{"formula": "Ag2In3", "sg": "C2/m", "xc": "HSE06", "electronic DOS in a window of about ±0.2 eV centered on the Fermi energy [states/eV per atom]": 0.320}
{"formula": "Zr5C2N3", "sg": "I4/mmm", "case": "(110) facet, 6.9 Å slab", "xc": "SOGGA", "electronic DOS in a window of about ±0.2 eV centered on the Fermi energy [states/eV per atom]": 0.275}
{"formula": "Ti2NbRu3", "sg": "P4/mmm", "case": "(101) facet, 8.7 Å slab", "xc": "PBEsol", "electronic DOS in a window of about ±0.2 eV centered on the Fermi energy [states/eV per atom]": 0.760}
{"formula": "Pd2Sn4Sb", "sg": "R-3m", "xc": "r2SCAN", "electronic DOS in a window of about ±0.2 eV centered on the Fermi energy [states/eV per atom]": 0.485}
{"formula": "YRuRhSn", "sg": "F-43m", "case": "(110) facet, 9.2 Å slab", "xc": "LDA", "electronic DOS in a window of about ±0.2 eV centered on the Fermi energy [states/eV per atom]": 0.621}
{"formula": "ZrCd3", "sg": "Pm-3m", "xc": "TM", "electronic DOS in a window of about ±0.2 eV centered on the Fermi energy [states/eV per atom]": 0.812, "mean magnitude of the group velocity on the Fermi surface [10⁵ m/s]": 3.909}
{"formula": "MoPd2", "sg": "Cmcm", "case": "(100) facet, 16.4 Å slab", "xc": "r2SCAN+SOC", "electronic DOS in a window of about ±0.2 eV centered on the Fermi energy [states/eV per atom]": 0.810}
{"formula": "ordered In0.75Al0.25P", "sg": "R-3m", "case": "(11-20) facet, 9.5 Å slab", "xc": "r2SCAN+D4", "electronic DOS in a window of about ±0.2 eV centered on the Fermi energy [states/eV per atom]": 0.257}
{"formula": "Mg5Zn4", "sg": "I4/mmm", "case": "(100) facet, 8.7 Å slab", "xc": "r2SCAN+D3(BJ)-ATM", "remark": "doubtful", "electronic DOS in a window of about ±0.2 eV centered on the Fermi energy [states/eV per atom]": 0.457}
{"formula": "CaLaYAg", "sg": "P4mm", "case": "(110) surface, 12.8 Å film", "xc": "r2SCAN", "electronic DOS in a window of about ±0.2 eV centered on the Fermi energy [states/eV per atom]": 1.075}
{"formula": "CaY3Zr2N6", "sg": "C2/m", "case": "(100) facet, 7.1 Å slab", "xc": "HSE12s", "electronic DOS in a window of about ±0.2 eV centered on the Fermi energy [states/eV per atom]": 0.151}
{"formula": "Fe3Ga2", "sg": "R-3m", "case": "(11-20) facet, 6.1 Å slab", "xc": "HSE12", "remark": "doubtful: the cells may be in different spin or electronic states, so their differences needn't come from the stated change", "electronic DOS in a window of about ±0.2 eV centered on the Fermi energy [states/eV per atom]": 0.249, "spin polarisation near the Fermi level [%]": -7.71, "largest on-site spin moment [Bohr magnetons]": 3.173}
{"formula": "PdGeBi", "sg": "C2/m", "case": "(001) facet, 15.0 Å slab", "xc": "PBEsol", "electronic DOS in a window of about ±0.2 eV centered on the Fermi energy [states/eV per atom]": 0.426}
{"formula": "KAu3Sn3", "sg": "Pmmn", "case": "(010) facet, 11.5 Å slab", "xc": "TM", "electronic DOS in a window of about ±0.2 eV centered on the Fermi energy [states/eV per atom]": 0.382}
{"formula": "VIrGa", "case": "(10-10)-oriented film, approximately 12 Å thick, indexed in the ordered unit cell, with Si on the outermost Ga sites", "xc": "HSE06", "electronic DOS in a window of about ±0.2 eV centered on the Fermi energy [states/eV per atom]": 0.269, "spin polarisation near the Fermi level [%]": -1.58, "largest on-site spin moment [Bohr magnetons]": 2.219}
{"formula": "MgY2Sc", "case": "(110)-oriented film, ≈7 Å thick, Mg → Al substitution at the outermost Mg sites", "xc": "r2SCAN", "electronic DOS in a window of about ±0.2 eV centered on the Fermi energy [states/eV per atom]": 1.358}
{"formula": "GaAlAsSb", "sg": "Cm", "xc": "HSE03", "electronic DOS in a window of about ±0.2 eV centered on the Fermi energy [states/eV per atom]": 0.321, "mean magnitude of the group velocity on the Fermi surface [10⁵ m/s]": 10.37}
{"formula": "MgScPtAu", "sg": "F-43m", "case": "(110) facet, 11.5 Å slab", "xc": "r2SCAN", "electronic DOS in a window of about ±0.2 eV centered on the Fermi energy [states/eV per atom]": 0.580}
{"formula": "SrAg3Ga2", "sg": "C2/m", "case": "(110) facet, 12.4 Å slab", "xc": "HSE06", "electronic DOS in a window of about ±0.2 eV centered on the Fermi energy [states/eV per atom]": 0.409}
{"formula": "Ni3Cu7", "sg": "C2/m", "case": "(010) facet, 5.3 Å slab", "xc": "r2SCAN+rVV10", "electronic DOS in a window of about ±0.2 eV centered on the Fermi energy [states/eV per atom]": 1.012}
{"formula": "Mg2ZrRh", "sg": "P4mm", "xc": "r2SCAN+rVV10", "electronic DOS in a window of about ±0.2 eV centered on the Fermi energy [states/eV per atom]": 0.659, "mean magnitude of the group velocity on the Fermi surface [10⁵ m/s]": 2.982}
{"formula": "ZrPd4Al3", "sg": "R-3m", "case": "(10-10) facet, 5.0 Å slab", "xc": "HSE06", "electronic DOS in a window of about ±0.2 eV centered on the Fermi energy [states/eV per atom]": 0.296}
{"formula": "ThAsS", "sg": "P4/nmm", "case": "(101) facet, 7.2 Å slab", "xc": "HSE06", "electronic DOS in a window of about ±0.2 eV centered on the Fermi energy [states/eV per atom]": 0.317}
{"formula": "La6CuSe5", "sg": "C2/m", "case": "(010) facet, 6.4 Å slab", "xc": "HSE06", "electronic DOS in a window of about ±0.2 eV centered on the Fermi energy [states/eV per atom]": 0.490}